DFT results

We ran r²SCAN on Co3Ir3Ta2 (No. 47) and found that its bulk modulus K is 262 GPa.
When CsEuSe3Zn (No. 63) is calculated with r2SCAN+rVV10, the elastic stiffness C44 is 7.1 GPa, the elastic stiffness C55 is 19.9 GPa and the elastic stiffness C66 is 17.0 GPa.
When C20H24CoN14O4 (No. 2) is calculated with r2SCAN+rVV10, the formation enthalpy is -0.14 eV/atom.
We ran r²SCAN on CuFeKS2 (No. 119) and found that its electric field gradient V_zz at K is -0.48 ×10²¹ V/m², its EFG asymmetry parameter η at the K site is 0.26, its magnitude of e²qQ/h at the K site is 0.693 MHz, its highest pure quadrupole resonance frequency of potassium is 0.350 MHz, its electric field gradient V_zz at Cu is 1.72 ×10²¹ V/m² and its EFG asymmetry parameter η at the Cu site is 0.04.
We ran r²SCAN on H4Mg2Os (No. 63) and found that its c-axis hole effective mass is 0.28 m_0, its b-axis hole effective mass is 0.97 m_0 and its a-axis hole mass m_h,a is 1.5 m_0.
When C13H15NO4Zn (No. 2) is calculated with r2SCAN+rVV10, the n-type DOS effective mass is 8.8 m_0, the conduction band effective density of states N_c at room temperature is 6.6e+20 cm⁻³, the energy distance from the lowest conduction band to the next is 0.01 eV, the effective mass (holes) is 5.6 m_0, the density of states effective mass of holes is 6.8 m_0 and the N_v at room temperature is 4.5e+20 cm⁻³.
We ran r²SCAN on Ga3La3Rh2 (No. 189) and found that its electric field gradient V_zz at La is 9.33 ×10²¹ V/m², its EFG asymmetry parameter η at the La site is 0.38, its magnitude of e²qQ/h at the La site is 46.5 MHz, its highest pure quadrupole resonance frequency of lanthanum is 9.81 MHz, its electric field gradient V_zz at Rh is 11.9 ×10²¹ V/m² and its EFG asymmetry parameter η at the Rh site is 0.00.
We ran r²SCAN on Pd4Pt5Rh2 (No. 12) and found that its m(Rh) is 1.25 μB.
We ran r²SCAN on MgNi3Zn4 (No. 123) and found that its elastic stiffness C11 is 168 GPa, its elastic stiffness C12 is 94.1 GPa, its elastic stiffness C13 is 116 GPa, its elastic stiffness C33 is 141 GPa, its elastic stiffness C44 is 87.7 GPa and its elastic stiffness C66 is 64.6 GPa.
We ran r²SCAN on Li2MgO4Pb (No. 119) and found that its V/N is 10.4 Å³ per atom.
We ran r²SCAN on AgPd2PtSc4 (No. 166) and found that its Fermi-level DOS projected onto Sc 3d orbitals (per eV per Sc atom) is 0.62, its Fermi-level DOS projected onto Pd 4d orbitals (per eV per Pd atom) is 0.20, its Fermi-level DOS projected onto Pt 5d orbitals (per eV per Pt atom) is 0.16 and its Fermi-level DOS projected onto Ag 4d orbitals (per eV per Ag atom) is 0.051.
We ran r²SCAN on VPt3 (Pm-3m) (remark: metallic, and in good metals electrons carry most of the heat) and found that its carrier thermal conductivity LσT at room temperature calculated with PBEsol is 46 W/mK, its bulk-to-shear modulus ratio is 2.16, its compressional wave velocity is 4.78 km/s, its shear-wave speed c_s is 2.56 km/s, its mean sound velocity v_m is 2.85 km/s, its Debye temp. is 346 K and its minimal lattice thermal conductivity (k_min) is 0.91 W/mK.
When Ag2GeO2F2 (C2/m) is calculated with HSE, the computed E_gap is 2.14 eV.
When CsCuHfSTe2 (No. 63) is calculated with r2SCAN+rVV10, the computed direct gap E_g^dir is 0.22 eV and the computed E_g^SOC is 0.15 eV.
When Cs3H2I3 (No. 2) is calculated with HSE, the computed E_gap is 4.89 eV.
We ran r²SCAN on Ba2LaIrO6 (P42/m) and found that its bulk-to-shear modulus ratio is 3.34, its compressional wave velocity is 5.00 km/s, its shear-wave speed c_s is 2.31 km/s, its mean sound velocity v_m is 2.61 km/s, its Debye temp. is 309 K and its minimal lattice thermal conductivity (k_min) is 0.85 W/mK.